{"formula": "Co", "sg": "Fm-3m", "case": "(001) surface, 15.6 Å film", "xc": "rev-vdW-DF2", "net magnetization [μB/atom]": 1.62}
{"formula": "AlMn2Zn", "sg": "P4/mmm, #123", "case": "(110) slab, 7.7-Å-thick slab", "xc": "DFT (PBEsol)", "net magnetization [μB/atom]": 1.38}